DFT results

[r2SCAN+rVV10] CsSnS₃ in P-1, No. 2: band centre from the valence band top (filled shells, S 3p) = -1.98 eV
[r2SCAN] stannite-type Cu₂ZnSiSe₄: band centre from the valence band top (filled shells, Se 4p) = -3.98 eV
[r2SCAN+rVV10] K₂AuTaSe₄ in Fddd, No. 70: band centre from the valence band top (filled shells, Se 4p) = -2.32 eV
[r2SCAN+rVV10] AgPaSe₃ in C2/m, No. 12: band centre from the valence band top (filled shells, Se 4p) = -2.37 eV
[r2SCAN+rVV10] Na₄Ge₂Te₅ in P-1, No. 2: band centre from the valence band top (filled shells, Te 5p) = -1.61 eV
[r2SCAN+rVV10] RbSbSe₂ in P-1, No. 2: band centre from the valence band top (filled shells, Se 4p) = -1.69 eV
[r2SCAN+rVV10] CsRb₃Np₂S₆ in C2/m, No. 12: band centre from the valence band top (filled shells, Np 5f) = -0.82 eV, electrons per atom (filled shells, S 3p) = 4.8, band centre from the valence band top (filled shells, S 3p) = -1.77 eV
[r2SCAN] Tl₂SrNb₆Cl₁₈ in R-3, No. 148: band centre from the valence band top (filled shells, Cl 3p) = -4.38 eV
[r2SCAN+rVV10] SrMnGe2S6 in C2/c: band centre from the valence band top (filled shells, S 3p) = -2.19 eV
[r2SCAN] Li₂CdSnS₄ in Pmn2₁, No. 31: band centre from the valence band top (filled shells, S 3p) = -1.53 eV
[r2SCAN+rVV10] YCuTe₂ in P3m1, No. 156: band centre from the valence band top (filled shells, Te 5p) = -3.01 eV
[r2SCAN+rVV10] LiAgPbBr₄ in Imma, No. 74: band centre from the valence band top (filled shells, Br 4p) = -2.08 eV
[r2SCAN+rVV10] Cs₂Bi₂ZnS₅ in Pnma, No. 62: band centre from the valence band top (filled shells, Zn 3d) = -6.05 eV, electrons per atom (filled shells, S 3p) = 4.9, band centre from the valence band top (filled shells, S 3p) = -1.87 eV
[r2SCAN+rVV10] Tl₃Nd₂YTe₆ in C2/m, No. 12: band centre from the valence band top (filled shells, Te 5s) = -11.12 eV, electrons per atom (filled shells, Te 5p) = 4.5, band centre from the valence band top (filled shells, Te 5p) = -2.60 eV
[r2SCAN] Na₂Rh₂GeS₆ in C2/m, No. 12: band centre from the valence band top (filled shells, S 3p) = -2.75 eV
[r2SCAN+rVV10] BaGdAgTe2Se in Cmcm: band centre from the valence band top (filled shells, Gd 4f) = -5.31 eV, electrons per atom (filled shells, Te 5s) = 1.8, band centre from the valence band top (filled shells, Te 5s) = -10.49 eV, electrons per atom (filled shells, Te 5p) = 4.9, band centre from the valence band top (filled shells, Te 5p) = -1.96 eV, electrons per atom (filled shells, Se 4p) = 4.9